At the HSE06+SOC level, In0.125Al0.625Ga0.25N/In0.25Ga0.75N on GaN(0001) shows a barrier height for electrons going from In₀.₁₂₅Al₀.₆₂₅Ga₀.₂₅N to In₀.₂₅Ga₀.₇₅N of -1.004 eV, a calculated bandgap of In₀.₁₂₅Al₀.₆₂₅Ga₀.₂₅N of 3.817 eV and a calculated bandgap of In₀.₂₅Ga₀.₇₅N of 2.295 eV.

According to HSE06+SOC, AlGaAs (18.75% Al)/AlAsP (18.75% P) on a (001) AlAs₀.₈₁₂₅P₀.₁₈₇₅ substrate has a barrier height for electrons going from Al₀.₁₈₇₅Ga₀.₈₁₂₅As to AlAs₀.₈₁₂₅P₀.₁₈₇₅ of -0.149 eV, a barrier height for holes going from Al₀.₁₈₇₅Ga₀.₈₁₂₅As to AlAs₀.₈₁₂₅P₀.₁₈₇₅ of 0.579 eV, a calculated bandgap of Al₀.₁₈₇₅Ga₀.₈₁₂₅As of 1.562 eV and a calculated bandgap of AlAs₀.₈₁₂₅P₀.₁₈₇₅ of 1.992 eV.

According to a dielectric-dependent hybrid+SOC, β-(Al₀.₂₅Ga₀.₇₅)₂O₃/β-Al₁.₂₅In₀.₅Ga₀.₂₅O₃ on a (010) β-Ga₂O₃ substrate has a barrier height for electrons going from β-(Al0.25Ga0.75)2O3 to β-Al1.25In0.5Ga0.25O3 of -0.063 eV, a calculated bandgap of β-(Al0.25Ga0.75)2O3 of 5.440 eV and a calculated bandgap of β-Al₁.₂₅In₀.₅Ga₀.₂₅O₃ of 5.590 eV.

At the HSE06+SOC level, In0.125Al0.0625Ga0.8125As0.5625P0.375Sb0.0625/AlAs on GaAs(001) shows a barrier height for electrons going from In₀.₁₂₅Al₀.₀₆₂₅Ga₀.₈₁₂₅As₀.₅₆₂₅P₀.₃₇₅Sb₀.₀₆₂₅ to AlAs of -0.026 eV, a barrier height for holes going from In₀.₁₂₅Al₀.₀₆₂₅Ga₀.₈₁₂₅As₀.₅₆₂₅P₀.₃₇₅Sb₀.₀₆₂₅ to AlAs of 0.550 eV, a calculated bandgap of In₀.₁₂₅Al₀.₀₆₂₅Ga₀.₈₁₂₅As₀.₅₆₂₅P₀.₃₇₅Sb₀.₀₆₂₅ of 1.448 eV and a calculated bandgap of AlAs of 1.971 eV.

At the HSE06+SOC level, InGaP (31.25% In)/GaAs on a (110) In₀.₃₁₂₅Ga₀.₆₈₇₅P substrate shows a barrier height for electrons going from In₀.₃₁₂₅Ga₀.₆₈₇₅P to GaAs of -0.193 eV, a barrier height for holes going from In₀.₃₁₂₅Ga₀.₆₈₇₅P to GaAs of -0.554 eV, a calculated bandgap of In₀.₃₁₂₅Ga₀.₆₈₇₅P of 2.149 eV and a calculated bandgap of GaAs of 1.401 eV.

According to a dielectric-dependent hybrid+SOC, La0.5Y0.5ScO3/K0.5Ag0.5TaO3 on K0.5Ag0.5TaO3(001) (remark: this method failed a lab check: barrier for electrons) has a barrier height for electrons going from La₀.₅Y₀.₅ScO₃ to K₀.₅Ag₀.₅TaO₃ of -2.452 eV.

At the HSE06+SOC level, AlAsP (56.25% P)/AlAsP (31.25% P) on a (001) GaAs substrate shows a barrier height for electrons going from AlAs₀.₄₃₇₅P₀.₅₆₂₅ to AlAs₀.₆₈₇₅P₀.₃₁₂₅ of 0.116 eV, a barrier height for holes going from AlAs₀.₄₃₇₅P₀.₅₆₂₅ to AlAs₀.₆₈₇₅P₀.₃₁₂₅ of -0.089 eV, a calculated bandgap of AlAs₀.₄₃₇₅P₀.₅₆₂₅ of 1.902 eV and a calculated bandgap of AlAs₀.₆₈₇₅P₀.₃₁₂₅ of 1.930 eV.

According to HSE06+SOC, InAs0.875Sb0.125/In0.625Ga0.375As0.75Sb0.25 on InAs(001) has a barrier height for electrons going from InAs₀.₈₇₅Sb₀.₁₂₅ to In₀.₆₂₅Ga₀.₃₇₅As₀.₇₅Sb₀.₂₅ of 0.112 eV, a barrier height for holes going from InAs₀.₈₇₅Sb₀.₁₂₅ to In₀.₆₂₅Ga₀.₃₇₅As₀.₇₅Sb₀.₂₅ of -0.114 eV, a calculated bandgap of InAs₀.₈₇₅Sb₀.₁₂₅ of 0.136 eV and a calculated bandgap of In₀.₆₂₅Ga₀.₃₇₅As₀.₇₅Sb₀.₂₅ of 0.134 eV.

According to HSE06+SOC, InP/InGaAs (75% In) on a (001) InP₀.₈₇₅Sb₀.₁₂₅ substrate has a barrier height for electrons going from InP to In₀.₇₅Ga₀.₂₅As of -0.442 eV, a barrier height for holes going from InP to In₀.₇₅Ga₀.₂₅As of -0.372 eV, a calculated bandgap of InP of 1.240 eV and a calculated bandgap of In₀.₇₅Ga₀.₂₅As of 0.426 eV.

At the HSE06+SOC level, Al₀.₈₁₂₅Ga₀.₁₈₇₅As₀.₄₃₇₅P₀.₅₆₂₅/GaP on a (110) GaP substrate shows a barrier height for electrons going from Al₀.₈₁₂₅Ga₀.₁₈₇₅As₀.₄₃₇₅P₀.₅₆₂₅ to GaP of 0.528 eV, a barrier height for holes going from Al₀.₈₁₂₅Ga₀.₁₈₇₅As₀.₄₃₇₅P₀.₅₆₂₅ to GaP of -0.088 eV, a calculated bandgap of Al₀.₈₁₂₅Ga₀.₁₈₇₅As₀.₄₃₇₅P₀.₅₆₂₅ of 1.778 eV and a calculated bandgap of GaP of 2.218 eV.

According to HSE06+SOC, In₀.₃₇₅Al₀.₃₇₅Ga₀.₂₅P₀.₉₃₇₅Sb₀.₀₆₂₅/Ge on a (110) Ge substrate (remark: this method failed a lab check: barrier for electrons) has a barrier height for electrons going from In₀.₃₇₅Al₀.₃₇₅Ga₀.₂₅P₀.₉₃₇₅Sb₀.₀₆₂₅ to Ge of -0.254 eV.

At the HSE06+SOC level, InAlP (68.75% In)/InPSb (18.75% Sb) on a (001) InP substrate shows a barrier height for electrons going from In₀.₆₈₇₅Al₀.₃₁₂₅P to InP₀.₈₁₂₅Sb₀.₁₈₇₅ of -0.486 eV, a barrier height for holes going from In₀.₆₈₇₅Al₀.₃₁₂₅P to InP₀.₈₁₂₅Sb₀.₁₈₇₅ of -0.536 eV, a calculated bandgap of In₀.₆₈₇₅Al₀.₃₁₂₅P of 1.835 eV and a calculated bandgap of InP₀.₈₁₂₅Sb₀.₁₈₇₅ of 0.813 eV.

According to HSE06+SOC, AlN/In₀.₁₂₅Al₀.₅Ga₀.₃₇₅N on a (0001) AlN substrate has a barrier height for electrons going from AlN to In₀.₁₂₅Al₀.₅Ga₀.₃₇₅N of -1.356 eV, a calculated bandgap of AlN of 5.636 eV and a calculated bandgap of In₀.₁₂₅Al₀.₅Ga₀.₃₇₅N of 3.526 eV.

According to HSE06+SOC, InAlP (93.75% In)/InAsP (56.25% P) on a (110) InP substrate has a barrier height for electrons going from In₀.₉₃₇₅Al₀.₀₆₂₅P to InAs₀.₄₃₇₅P₀.₅₆₂₅ of -0.215 eV, a barrier height for holes going from In₀.₉₃₇₅Al₀.₀₆₂₅P to InAs₀.₄₃₇₅P₀.₅₆₂₅ of -0.333 eV, a calculated bandgap of In₀.₉₃₇₅Al₀.₀₆₂₅P of 1.468 eV and a calculated bandgap of InAs₀.₄₃₇₅P₀.₅₆₂₅ of 0.919 eV.

According to HSE06+SOC, In0.125Ga0.875P/AlAs0.25P0.75 on Al0.25Ga0.75P(110) has a barrier height for electrons going from In₀.₁₂₅Ga₀.₈₇₅P to AlAs₀.₂₅P₀.₇₅ of -0.532 eV, a barrier height for holes going from In₀.₁₂₅Ga₀.₈₇₅P to AlAs₀.₂₅P₀.₇₅ of 0.428 eV, a calculated bandgap of In₀.₁₂₅Ga₀.₈₇₅P of 2.055 eV and a calculated bandgap of AlAs₀.₂₅P₀.₇₅ of 1.951 eV.

According to HSE06+SOC, In₀.₂₅Ga₀.₇₅As₀.₆₂₅P₀.₃₇₅/AlGaAs (18.75% Al) on a (110) GaAs substrate has a barrier height for electrons going from In₀.₂₅Ga₀.₇₅As₀.₆₂₅P₀.₃₇₅ to Al₀.₁₈₇₅Ga₀.₈₁₂₅As of 0.135 eV, a barrier height for holes going from In₀.₂₅Ga₀.₇₅As₀.₆₂₅P₀.₃₇₅ to Al₀.₁₈₇₅Ga₀.₈₁₂₅As of 0.000 eV, a calculated bandgap of In₀.₂₅Ga₀.₇₅As₀.₆₂₅P₀.₃₇₅ of 1.399 eV and a calculated bandgap of Al₀.₁₈₇₅Ga₀.₈₁₂₅As of 1.534 eV.